First-principles data

## amorphous InGaZnO4 (cooled at 270 K/ps), Ga atom (bonded to 5 O; to 4 O without the defect; 2.69 Å from the defect) at an O vacancy (charge 0; the missing O was bonded to 1 Ga and 2 Zn; nearest metals Ga at 1.5 Å, Zn at 1.7 Å, Zn at 1.9 Å, Ga at 2.7 Å and Ga at 2.7 Å)
HSE06 on r2SCAN geometries results
remark: such values missed their lab check; a learned potential made the glass; includes a lasting rearrangement of the glass
NQCC C_Q for Ga-71: -26.3 MHz